First-principles data

compound  symmetry  case  theory  remark  result
Ge solute at the Σ9(221)[1-10] STGB in fcc Cu  -  area per solute atom of 0.77 nm²  PBEsol  the same calculation in r2SCAN missed its lab check  solute segregation energy to the lowest-energy site from a substitutional site in bulk Cu (negative if bound) -0.24 eV
amorphous InGaZnO4 (cooled at 270 K/ps)  -  In atom (neighbours O at 2.05, 2.14, 2.17, 2.22 and 2.27 Å; nearest metal In at 3.22 Å; 4.26 Å from the defect) at an O vacancy (charge +1; the missing O was bonded to 3 In and 1 Ga; nearest metals In at 1.5 Å, In at 2.1 Å, In at 2.4 Å, Ga at 2.8 Å and In at 3.6 Å)  LAK on r2SCAN geometries  not checked against measurements; a learned potential made the glass; the isotropic part lacks core polarization; this form is never the stable one in HSE06  isotropic hyperfine constant A_iso of ¹¹⁵In 131 MHz; ¹¹⁵In hyperfine coupling tensor principal component (smallest in magnitude) 127 MHz; ¹¹⁵In A-tensor principal value (middle by absolute value) 128 MHz; ¹¹⁵In hyperfine interaction along the principal axis of strongest coupling 139 MHz
the gas-phase dissociative electron attachment e⁻ + Se(SiMe3)Cl → Se(SiMe3)⁻ + Cl  -  -  CCSD(T)//ωB97X-D3(BJ)  not checked against measurements  thermochemical threshold E_th(0 K) 0.09 eV
Si0.5Ge0.5(100)-(2×1), with one F on each dimer atom  -  etch step (*Ge)2(*SiF)GeF + F(g) → (*Ge)(*SiF)GeF2 + *Ge• (F• breaking the Ge-Ge back bond), 1.22 nm² cell  r2SCAN+rVV10  not checked against measurements; its electronic state is in doubt; one random arrangement of the alloy  ΔE from the separated reactants to the product -3.14 eV
gas-phase ion-pair formation e⁻ + ZnMe(dmae) → ZnMe⁻ + dmae⁺ (rearranged) + e⁻  -  dmae: 2-dimethylaminoethoxo  B2GP-PLYP-D3(BJ)//ωB97X-D3(BJ)  not checked against measurements  thermochemical threshold E_th(0 K) 8.29 eV
HfSiO4 in the amorphous state  -  reaction Si-O + H2O → Si-OH + H-O of one molecule with one Si-O bond, one scissile bond (1.65 Å, chosen for a low TS), attacked Si center bound to 4 O, leaving-group O to 1 Si and 2 Hf at 102° and 127° to the scissile bond  r2SCAN+rVV10  a learned potential made the glass; other bonds change too; the attacked bond doesn't fully break  zero-point energy correction to the reaction energy (relative to the free gas and the empty glass) 0.12 eV
bulk NiO  Fm-3m  etch reaction NiO(s) + 2 Hacnac(g) → Ni(acnac)2(g) + H2O(g) (acnac = 4-iminopent-2-en-2-olate)  RPBE//r2SCAN+rVV10  only r2SCAN+rVV10 has a lab check's verdict  energy of the overall reaction per atom removed -0.96 eV
polar orthorhombic (Pca21) HfO2  -  (011) growth plane, -1% biaxial strain  r2SCAN+rVV10  -  Bader charge of Hf (average) 2.73 e; Bader charge of O (average) -1.37 e
c-[C(CHCH2)CHCHCHCH]* + O* → c-[C(CHCH)CHCHCHCH]* + OH* on Ir(211)  -  -  rev-vdW-DF2  not checked against measurements  energy of reaction with all species adsorbed separately 0.37 eV
NEt3 adsorbed on TiN(111), with a full layer of O in the places of the next N  -  coverage 1.08 per nm², intact  r2SCAN+rVV10  an idealized termination; a bond of the surface opens  length of the shortest adsorbate-to-surface N-Ti bond 2.14 Å; largest change in carbon-nitrogen bond length on adsorption 0.044 Å
polar Pca2₁ ZrO2 with cation-site fractions of 6.25% Lu and 6.25% Nb  -  no applied stress, random alloy modelled by one Zr28Lu2Nb2O64 SQS, single-domain, axis convention: 1 the longest axis, 3 parallel to P on the fluorite-referenced branch  HSE06  not checked against measurements  elastic stiffness constant C11 330 GPa; elastic stiffness constant C22 392 GPa; elastic stiffness constant C33 387 GPa; elastic stiffness constant C23 126 GPa; elastic stiffness constant C13 93 GPa; elastic stiffness constant C12 124 GPa
zinc monoselenide (ZnSe)  -  As-for-Zn substitution  DD-RSH-CAM  -  FWHM at 300 K of the luminescence from hole capture by a centre of charge 0 0.49 eV
gas-phase dissociative electron attachment e⁻ + MgCl(NHtBu) → Mg(NHtBu)⁻ + Cl  -  -  r2SCAN-D4//ωB97X-D3(BJ)  not checked against measurements  thermochemical threshold E_th(0 K) 3.85 eV
amorphous In-Zn oxide (In:Zn = 1:2)  -  Zn atom (neighbours O at 1.89, 1.93 and 2.03 Å; H at 1.66 Å; nearest metal Zn at 2.90 Å; 1.66 Å from the defect) at interstitial H (charge 0; as H on metal; nearest metals Zn at 1.7 Å, Zn at 1.8 Å, Zn at 2.5 Å, Zn at 3.1 Å and In at 3.3 Å)  LAK on r2SCAN geometries  a learned potential made the glass; the structure isn't a minimum in HSE06; the isotropic part lacks core polarization; this form is never the stable one in HSE06  a_iso(⁶⁷Zn) -7.3 MHz; principal ⁶⁷Zn HFCC (smallest in magnitude) 4.3 MHz; ⁶⁷Zn hyperfine coupling A_yy (intermediate-magnitude principal value) -9.0 MHz; ⁶⁷Zn hyperfine principal value (largest in magnitude) -17.3 MHz
gaseous CH3I⁺  -  doublet, cation of: iodomethane  ωB97X-D3(BJ)  -  C Hirshfeld charge -0.04 e; q_Hirshfeld per H atom 0.10 e; I Hirshfeld charge 0.73 e; integrated spin density on the C atom (Hirshfeld partitioning) 0.03; Hirshfeld ρ_s per H atom 0.00; integrated spin density on the I atom (Hirshfeld partitioning) 0.94
bare RuAl(110)  -  surface Ru atom (bonded to 6 Al and 4 Ru, and to O of the adsorbate; level with the adsorbate-free surface's top heavy atom) beside reacted SiMe3(OMe) (split into C3H9OSi (on Al and Ru) and CH3 (on Al and Ru)), coverage 1.00 per nm²  r2SCAN ΔSCF on r2SCAN+rVV10 geometries  its lab check passed, but had no case like this; its calibration, in a metal, may not carry over; other products may be lower  Ru 3d5/2 BE (vs. E_F, one-point calibration to experiment) 278.62 eV
amorphous Ta2O5 surface bearing 4.7 OH groups per nm²  -  tetrakis(dimethylamido)hafnium adsorbed on a full inhibitor layer of aniline (bound by aniline + OH* → C6H6N* + H2O; 3.9 per nm²), less one molecule per cell,, 1.27 nm² surface unit cell, gas-phase pressure of 10 Pa  transition-state theory on rev-vdW-DF2//r2SCAN+rVV10  not checked against measurements; one patch of a glass that a learned potential made; the slab has a lower form; with estimated vibrations  log10 of the equilibrium site occupancy (fraction of sites) by the intact molecule at 250 °C, neglecting reactions -9.7
fluorosilicate glass (SiOF) with 7% F (modelled as Si36F8O68)  -  one Ne atom, at one cell's bottleneck, in a ring of 11 Si and 11 O atoms, centred 2.17 Å from the nearest atom of the undisturbed glass, closest contact Ne to O 2.53 Å, at the transition state  r2SCAN+rVV10  the glass is a bond-switching model  net charge on the Ne atom by Bader partitioning -0.02 e; largest shift in position of a host atom 0.40 Å; E_strain (glass) 0.11 eV
the reaction CoCl2(g) + H2O(g) → Co(s) + 1/2 O2(g) + 2 HCl(g)  -  -  r2SCAN+rVV10//rev-vdW-DF2  this method missed its lab check, putting depositions too far uphill  reaction energy from total electronic energies 1.58 eV; reaction free energy at 200 °C with each gas at 1 bar 1.31 eV; reaction free energy at 300 °C with each gas at 1 bar 1.29 eV; reaction free energy at 400 °C with each gas at 1 bar 1.26 eV
clean Ru(0001)  -  reaction Ru(EtCp)2 → C14H17Ru* + H* (by C-H scission; Ru(EtCp)2 = bis(ethylcyclopentadienyl)ruthenium) at a full inhibitor layer of diethyl sulfide (bound by Et2S → C2H5S* + C2H5*; 2.5 per nm²), less one molecule per cell,, 1.57 nm² surface unit cell, gas-phase pressure of 10 Pa  transition-state theory on r2SCAN+rVV10  not checked against measurements; an unconfirmed saddle; the inhibitors move aside, over an unknown barrier; with estimated vibrations  Arrhenius parameter E_a for the rate constant from the adsorbed state at 250 °C 0.64 eV; log₁₀ of the Arrhenius prefactor for the surface reaction starting from the adsorbed state, in s⁻¹, at 250 °C 13.1; log10(k/s⁻¹) from the adsorbed state at 250 °C 6.9; log k_b (base 10, backward reaction, s⁻¹) at 250 °C 8.6; log10 of the probability of reaction per gas-surface collision at 250 °C -0.1
SiCl2 adsorbed on the Si-terminated CoSi2(111) surface  -  -  detailed balance with unit sticking on optB88-vdW//rev-vdW-DF2  the same calculation in rev-vdW-DF2 missed its lab check on binding energies  log10 of the thermal desorption rate constant k_des in s⁻¹ at 200 °C -5.4; log10 of the thermal desorption rate constant k_des in s⁻¹ at 300 °C -1.5; log10 of the thermal desorption rate constant k_des in s⁻¹ at 400 °C 1.1
bare Si(100) p(2×2) surface with tilted dimers  -  F atom (bonded to C; one of 2 alike) of intact adsorbed CF2, surface concentration Γ = 0.85 nm⁻²  r2SCAN ΔSCF on r2SCAN+rVV10 geometries  -  E_B(F 1s) (adsorbate-free surface E_vac = 0, calibrated to one experimental line) 691.15 eV
Si–C bond scission in SiF3-CH3, a molecular model of low-k organosilicate glass, via acidic hydrolysis with H3O⁺ in water  -  plus 4 explicit H2O, etchant conc. 1 M, proceeding associatively  ωB97M-V/SMD//B3LYP-D4  this method missed its lab check; probably too high, as the hydronium must stay beside the bond  ΔG of the reactant complex vs. separated reactants (25 °C) 30.8 kJ mol⁻¹; free energy of TS1 (Si–O formation with H transfer) relative to the isolated reactants at 25 °C 77.6 kJ mol⁻¹; free energy of the adduct intermediate relative to the isolated reactants at 25 °C 68.0 kJ mol⁻¹; Gibbs energy of the second transition state relative to the separated reactants (Si-O forms, Si-C breaks and H transfer, 25 °C) 170.6 kJ/mol; Gibbs free energy of the product complex relative to the separated reactants at 25 °C -38.6 kJ mol⁻¹
In2O3 (Ia-3) doped on In sites at an atomic ratio Ti/(Ti + In) = 6.25% (1.9×10²¹ cm⁻³)  -  periodically repeated neutral dopants, site with 6 O neighbors and point symmetry 2, r2SCAN lattice constants of the pristine host, no SOC  HSE06 on r2SCAN geometries  this method missed its lab check; another form is close in energy, and other methods may prefer it  calculated doping-induced change in the separation of the host-like conduction and valence band edges 0.002 eV
diffusion of the Si self-interstitial along the (101) twin boundary in C54 TiSi2  -  axes labelled shortest to longest as a, b, c  r2SCAN  not checked against measurements; may depend on the cell's width  migration barrier E_m, [-101] direction 0.37 eV; migration barrier along the easiest direction, referenced to bulk 0.31 eV; migration barrier in the easiest direction minus the bulk's, plus the segregation energy 0.64 eV
aqueous-phase Hf–N bond scission by F⁻ in the model cluster Hf(OH)3-NH2 for the oxidised surface of hafnium nitride  -  pathway with the entering group first bound to the metal, at 1 M etchant with 3 more explicit waters  ωB97M-V/C-PCM//B3LYP-D4  this method missed its lab check; the metal has fewer neighbors than in many solids, so may react far more easily than its film; the metal may hold too few waters; ωB97M-V's barriers on metals are below measured ones  Gibbs free energy barrier at 25 °C (largest rise from the reactants or any preceding minimum) 53.2 kJ mol⁻¹; log10 of the pseudo-first-order Eyring rate constant per bond in s⁻¹ at 25 °C and 1 mol/L etchant 3.5
a-InGaZnO (In:Ga:Zn = 2:1:3)  -  O atom (bonded to 2 In and 2 Zn; 3.31 Å from the defect) at an O vacancy holding one H (charge -1; as H on metal; the missing O was bonded to 1 In, 2 Ga and 1 Zn; nearest metals Ga at 1.3 Å, In at 1.7 Å, Zn at 2.7 Å, Ga at 3.1 Å and Zn at 3.3 Å)  r2SCAN  such values missed their lab check; a learned potential made the glass; metals trap two of the electrons, and in HSE06 such forms are almost never as stable as charge +1; the sign means little, as η is near 1  ¹⁷O quadrupolar coupling constant C_Q -2.43 MHz; electric-field-gradient (EFG) asymmetry η 0.94
4H-SiC  P63mc  Fe on Si's site, 4H polytype, hexagonal (h) Si site, charge -1, 5 unpaired electrons, no free-carrier scattering, averaged over directions  PBEsol (partly with r2SCAN force constants) + T-matrix and Boltzmann transport  the same calculation in r2SCAN missed its lab check on dopants that give free carriers; the defect's scattering is probably a little low; leaves out scattering by the defect's spin or reorientation  κ_lat(300 K) at a defect concentration of 1×10¹⁷ cm⁻³ 424 W m⁻¹ K⁻¹; lattice thermal conductivity κ_L (300 K, 1e18 defects/cm³) 415 W m⁻¹ K⁻¹; lattice thermal conductivity at 300 K for a defect concentration of 1 × 10¹⁹ cm⁻³ 358 W m⁻¹ K⁻¹; lattice thermal conductivity κ_L (300 K, 1e20 defects/cm³) 217 W m⁻¹ K⁻¹; k_L (300 K, defect conc. 1e21 cm⁻³) 100 W m⁻¹ K⁻¹
V_O near the a-Al2O3/a-InGa3Zn2O8 interface  -  at a depth of 4.0 Å in amorphous Al2O3 from interface 2, 3-fold coordinated by Al  TASK  one site in one model; shallow levels aren't counted; the defect moves or rebonds away from this site; a lower structure may be missing  lowest-formation-energy charge state across the whole amorphous InGa3Zn2O8 band gap 2 e
Y + Mo system (two neutral atoms in free space)  -  in the lowest electronic state located  scalar-relativistic r2SCAN  -  HOMO energy at 2.2 Å -3.90 eV
an isolated pair of neutral Rb and Hf atoms  -  lowest electronic state found, spin-unrestricted  scalar-relativistic PBE0  unlike r2SCAN's  net unpaired electron count at an internuclear distance of 0.5 Å 1
tungsten monocarbide (WC)  P-6m2  vacancy-mediated Mo diffusion, W-site substitutional–vacancy pair, vacancy also on the W site  RPBE on r2SCAN geometries  not checked against measurements; activation energies built on it missed their lab check  E_m in the (001) plane 3.84 eV; E_m (3D), upper bound 3.86 eV; E_saddle,max (solute hops) − E_min (solute–vacancy pair) 3.58 eV